First-principles data

| Crystal | Space group | Theory | Formation energy [eV atom⁻¹] |
|---|---|---|---|
| B4NP2As | Pm | r²SCAN | -0.2 |